Computed values

r2SCAN run on LaIr2B2C [I4/mmm] finished: calculated bandgap = 0.00 eV